When Nb substituting for Mo (site 3 of 3) in WMo3S2Te6 (space group Pm) (1 in 6) is calculated with r2SCAN+SOC (remark: doubtful: it includes the strain energy of another functional's geometry), the substitution energy is -1.0 eV.

When the point defect Mo_Ti in AuTi3H3 (space group Pm-3n, #223) (site fraction 1/12) is calculated with MS0 (remark: doubtful: it includes the strain energy of another functional's geometry), the substitution energy is 1.4 eV.

We ran BEEF-vdW on the point defect Se_S (site 2 of 3) in Ta2PtS6 (space group C2/m, #12) (site fraction 1/18) (remark: doubtful: it includes the strain energy of another functional's geometry) and found that its substitution energy is 0.4 eV.

When the point defect Zn_Pt in PtTa (space group Pmma, #51) (site fraction 1/16) is calculated with GGA-PBEsol, the substitution energy is 1.4 eV.

We ran MACE-MPA-0 (machine-learned potential) on the point defect P_N (next to 2 Hf and 4 Y) in HfY4N5 (space group I4/m, #87) (site fraction 1/15) and found that its substitution energy is 2.1 eV.

We ran r2SCAN+SOC on the point defect Cd_Al in Al3RhSc3Si2 (space group P-62m, #189) (site fraction 1/9) (remark: doubtful: it includes the strain energy of another functional's geometry) and found that its substitution energy is 0.9 eV.

When the point defect Ru_Ir (site 1 of 2) in Rh3Ir3Sc2B4 (space group P2/m, #10) (site fraction 1/6) is calculated with r²SCAN, the substitution energy is 0.0 eV.

We ran PET-OMat-S (machine-learned potential) on the point defect Re_Mn (site 2 of 3) in Al4Mn5Ta (space group P4/mmm, #123) (site fraction 1/20) and found that its substitution energy is 0.3 eV.

We ran GGA-PBEsol on the point defect Ba_Sr (8-fold site) in monoclinic Sr2SiO4 (site fraction 1/8) and found that its substitution energy is 0.4 eV.

We ran AM05 on the point defect Cs_Ba (site 1 of 2) in TiBaO3 (space group C222_1, #20) (site fraction 1/6) (remark: doubtful: it includes the strain energy of another functional's geometry) and found that its substitution energy is 5.2 eV.

We ran BEEF-vdW on the point defect O_F (site 2 of 3) in cryolite-type NiNa3F6 (site fraction 1/24) (remark: doubtful: it includes the strain energy of another functional's geometry) and found that its substitution energy is 2.9 eV.

When Nb substituting for Ti in Zr3TiWSi3 (space group P-6c2) (1 in 4) is calculated with GGA-PBEsol, the substitution energy is 0.2 eV.

When Pb substituting for Si in Mg2LaSi2 (space group P4/mmm) (1 in 16) is calculated with MACE-MPA-0 (machine-learned potential), the substitution energy is 1.2 eV.

We ran r2SCAN+rVV10 on Cl substituting for O (site 1 of 2) in WV2O6 (space group P42/mnm) (1 in 24) and found that its substitution energy is 3.2 eV.

We ran r2SCAN+SOC on the point defect S_P in RhTaP (space group Pnma, #62) (site fraction 1/8) (remark: doubtful: it includes the strain energy of another functional's geometry) and found that its substitution energy is 1.4 eV.

When the point defect In_Bi in BiPt2Te3 (space group P-3m1, #164) (site fraction 1/6) is calculated with r²SCAN, the substitution energy is -0.4 eV.

We ran DFT-LDA on Al substituting for In (site 1 of 2) in monoclinic InVO4 (space group C2/m) (1 in 4) (remark: doubtful: it includes the strain energy of another functional's geometry) and found that its substitution energy is -3.2 eV.

We ran r2SCAN+SOC on the point defect C_N in Ti4BN2 (space group Cmcm, #63) (site fraction 1/12) (remark: doubtful: it includes the strain energy of another functional's geometry) and found that its substitution energy is 2.0 eV.

When the point defect Au_Ag (site 1 of 2) in Ag3Pt (space group I4/mmm, #139) (site fraction 1/24) is calculated with HSE (remark: doubtful: it includes the strain energy of another functional's geometry), the substitution energy is -0.1 eV.

We ran r2SCAN+rVV10 on the point defect Mg_Ca in Ga2Pt2CaBa (space group P-3m1, #164) (site fraction 1/4) (remark: doubtful: it includes the strain energy of another functional's geometry) and found that its substitution energy is 0.6 eV.

When the point defect As_Se (3-fold site) in ZrIn2Se3 (space group P2_1/m, #11) (site fraction 1/12) is calculated with optB88-vdW, the substitution energy is 1.4 eV.

When the point defect Cd_Ga (site 4 of 5) in AlGa5NP5 (space group Pm, #6) (site fraction 1/10) is calculated with PET-OMat-S+D3(BJ) (machine-learned potential), the substitution energy is 1.5 eV.

When As substituting for P in RbKAuP (space group Ama2) (1 in 8) is calculated with r2SCAN+rVV10 (remark: doubtful: it includes the strain energy of another functional's geometry), the substitution energy is -0.1 eV.

We ran SevenNet-l3i5+D3(BJ) (machine-learned potential) on the point defect Ge_P (site 2 of 2) in Al5GaP3Sb3 (space group Pmm2, #25) (site fraction 1/6) and found that its substitution energy is 1.3 eV.

When the point defect O_S (site 1 of 2) in Zr4S2Se5Te (space group P3m1, #156) (site fraction 1/6) is calculated with r2SCAN+D3(BJ), the substitution energy is -2.0 eV.

When the point defect Cl_S in PtY6Te3S2 (space group C2/m, #12) (site fraction 1/8) is calculated with BEEF-vdW (remark: doubtful: it includes the strain energy of another functional's geometry), the substitution energy is 1.4 eV.

We ran AM05 on the point defect Zr_Th in Al2Th2C3 (space group Pnnm, #58) (site fraction 1/8) (remark: doubtful: it includes the strain energy of another functional's geometry) and found that its substitution energy is 0.4 eV.

We ran MS0 on the point defect Rh_Sc in thortveitite (Sc2Si2O7) (site fraction 1/8) (remark: doubtful: it includes the strain energy of another functional's geometry) and found that its substitution energy is 8.2 eV.

We ran PET-MAD-S 1.6 (machine-learned potential) on the point defect Hf_Sc (next to 10 In and 2 Sc) in In7Sc3 (space group P-1, #2) (site fraction 1/9) and found that its substitution energy is 0.7 eV.

When the point defect Cu_Ag (site 2 of 2) in 4H-Ag (site fraction 1/36) is calculated with HSE, the substitution energy is 0.3 eV.

We ran OFR2 on the point defect Al_Si (10-fold site) in Y5Si3 (space group Fmmm, #69) (site fraction 1/12) (remark: doubtful: it includes the strain energy of another functional's geometry) and found that its substitution energy is 0.7 eV.

When the point defect Ge_Ga in Ga6Y2La (space group P-31m, #162) (site fraction 1/18) is calculated with SG4, the substitution energy is -0.3 eV.